Calculated properties

amorphous InZnO_x (In/Zn = 5/1), In atom (neighbours O at 2.11, 2.12, 2.13, 2.24, 2.26 and 2.34 Å; nearest metal Zn at 2.94 Å; 2.69 Å from the defect) at interstitial H (charge +1; as a hydroxyl; nearest metals Zn at 2.5 Å, Zn at 2.5 Å, In at 2.7 Å, In at 2.7 Å and In at 2.8 Å) / HSE06 on r²SCAN geometries (remark: such values missed their lab check, which had only other elements; a learned potential made the glass) / quadrupole coupling C_Q of ¹¹⁵In -163 MHz / field-gradient asymmetry η 0.61
amorphous InZnO_x (In/Zn = 2/1), In atom (bonded to 5 O; 3.17 Å from the defect) at interstitial H (charge +1; as a hydroxyl; nearest metals Zn at 2.4 Å, In at 2.8 Å, In at 2.8 Å, In at 2.9 Å and In at 3.2 Å) / r²SCAN (remark: such values missed their lab check, which had only other elements; a learned potential made the glass; the sign means little, as η is near 1) / quadrupole coupling C_Q of ¹¹⁵In 202 MHz / field-gradient asymmetry η 0.99
amorphous In-Ga-Zn-O (In:Ga:Zn = 3:2:1), In atom (bonded to 5 O; 3.51 Å from the defect) at an O vacancy holding one H (charge -1; as H on metal; the missing O was bonded to 2 In and 1 Ga; nearest metals Ga at 1.9 Å, In at 2.3 Å, In at 2.3 Å, In at 3.3 Å and In at 3.5 Å) / HSE06 on r²SCAN geometries (remark: such values missed their lab check, which had only other elements; a learned potential made the glass; it may ionize in a larger cell; metals trap two of the electrons, and in HSE06 such forms are almost never as stable as charge +1) / quadrupole coupling C_Q of ¹¹⁵In 204 MHz
amorphous InGaO_x (In/Ga = 1/1), In atom (bonded to 5 O at 2.08 to 2.20 Å), defect-free quenched configuration #6 / HSE06 on r²SCAN geometries (remark: such values missed their lab check, which had only other elements; a learned potential made the glass) / quadrupole coupling C_Q of ¹¹⁵In -134 MHz